DFT results

Within DFT-PBE, the neutral Si_C defect (site 2 of 3) in C₃Ge₂Si₅ [P3m1] (30-atom cell, μ_i = μ_i(pure element)) is found to have a formation energy E_f of 1.11 eV.

A neutral Te vacancy (site 6 of 6) in MgCd3Zn2Te6 [P3m1] (36-atom cell, from the pure elements) was studied in PET-OMat-S (machine-learned potential), where its formation energy E_f equals 3.02 eV.